Calculated properties

1. bare Cu(111), surface Cu atom (bonded to 9 Cu, and to Cl of the adsorbate; level with the adsorbate-free surface's top heavy atom) beside intact adsorbed BCl2, coverage 1.14 per nm²: r2SCAN+rVV10 minimum bond distance r_min(Cu–Cu) 2.51 Å, d_max(Cu–Cu) 2.57 Å, surface–adsorbate Cu–Cl bond length 2.72 Å